Simulation summary

At the PBE level, ZrGeSi<sub>2</sub>O<sub>8</sub> in No. 12 (biaxially strained by +0.8% in the (001) plane) shows an electron effective mass m* of 0.91 m_0.
According to mBJ, the scandium gallium aluminum nitride Sc<sub>2</sub>GaAlN<sub>4</sub> in No. 25 has an electron effective mass m* of 0.94 m_0.
At the rev-vdW-DF2 level, RuO4 in C2/c shows an electron effective mass m* of 2.44 m_0.
According to mBJ, LiNbO3-type nickel titanium oxide has an electron effective mass m* of 1.99 m_0.